Calculated properties

Pt<sub>3</sub>NiAl<sub>2</sub> (C2/m, monoclinic), substitutional silver impurity at the platinum site (next to 6 Al, 2 Ni and 4 Pt), 1 of 18 replaced by MACE-MPA-0 (machine-learned potential) → ΔE<sub>sub</sub> 1.44 eV
TiV<sub>3</sub>N<sub>4</sub> (Pm-3m, cubic) by RPA@PBEsol (remark: doubtful: it includes the strain energy of another functional's geometry) → heat of formation -1.19 eV per atom
NaBeP (P4/nmm, tetragonal), (1 0 1) facet, t<sub>film</sub> = 13.0 Å by PBEsol+D3(BJ) → surface energy σ 1.27 J/m2
RuGeSi (P4/nmm) by BLYP → mean atomic volume 16.7 A^3/atom
Cd3HgSe4 (Amm2) by DFT-HSE06 → theoretical VBM–CBM gap 0.99 eV
Y4Sn3 (I-43d), neutral Sn-on-Y antisite, 28-atom cell, Y-rich by DFT (LDA) (remark: doubtful: it includes the strain energy of another functional's geometry) → ΔE<sub>f</sub> 3.86 eV
Mo<sub>2</sub>NiAl<sub>9</sub> (P1, triclinic), neutral antisite aluminum on the molybdenum sublattice (next to 9 Al and 3 Ni), 36 atoms per supercell by DFT-PBEsol → electronic density of states near the Fermi level (within about 0.4 eV) 0.335 states/eV per atom
ScCuSnS<sub>3</sub> (Cmc2<sub>1</sub>, orthorhombic) by DFT-PBEsol → theoretical largest energy gap near the Fermi level 1.015 eV, theoretical HOMO-LUMO gap 1.015 eV
Ta5Mo3 (C2/m), Zr substituting for Ta (site 3 of 3), 1 in 15 by DFT-HSE06 → ΔE<sub>sub</sub> 0.76 eV
Y2IrSi2 (P4/mbm) by optB88-vdW → theoretical VBM–CBM gap 0.00 eV
ZrW2MoN2 (P4mm) by optB86b-vdW → electronic density of states near the Fermi level (within about 0.4 eV) 0.627 states/eV per atom
Co<sub>2</sub>AgCu (R-3m, rhombohedral) by PET-OMat-S (machine-learned potential) → lowest Γ-point phonon frequency excluding acoustic modes (imaginary reported as negative) 65.23 cm^-1
RhNiZn<sub>2</sub> (Fm-3m, cubic), (1 1 0) facet, t<sub>film</sub> = 6.2 Å by DFT-PBEsol → theoretical VBM–CBM gap 0.00 eV
Y<sub>2</sub>IrNi<sub>3</sub>As<sub>4</sub> (P-4m2, tetragonal), substitutional silicon impurity at the arsenic site (site 1 of 3), 1 of 16 replaced by DFT-PBEsol → ΔE<sub>sub</sub> -0.35 eV
AgAlSSe (I2<sub>1</sub>2<sub>1</sub>2<sub>1</sub>, orthorhombic), substitutional lead impurity at the aluminum site, 1 of 8 replaced by DFT-HSE06 → theoretical largest energy gap near the Fermi level 1.362 eV, theoretical HOMO-LUMO gap 0.000 eV
L12 Pt<sub>3</sub>Ag, substitutional zinc impurity at the platinum site, 1 of 24 replaced by r2SCAN-L → electronic density of states near the Fermi level (within about 0.4 eV) 0.840 states/eV per atom